DFT results

Compound, Symmetry, Functional, Result
Sn7Si4C3, R3m, PBEsol, calculated energy gap 0.00 eV
ScInTeS5, P1, r2SCAN, hole effective mass mh* harmonically averaged over directions 1.433 m0